Computed values

Within r²SCAN, monoclinic YNbO$_4$ (P2$_1$/c) is found to have a shortest distance from Y to its first shell of neighbours of 2.212 Å and a longest distance from Y to its first shell of neighbours of 2.346 Å.
monoclinic Y$_6$ScInN$_8$ (C2/m) was studied in PBE, where its shortest distance from Y to its first shell of neighbours equals 2.366 Å and its longest distance from Y to its first shell of neighbours equals 2.454 Å.